Simulation summary

r2SCAN+rVV10 run on film of ZrTe2 (0001) on NbPd3 (101) finished: W_sep = 1.97 J m⁻², d_min (film–substrate) = 2.67 Å, work function difference (ZrTe2 minus NbPd3) = 1.41 eV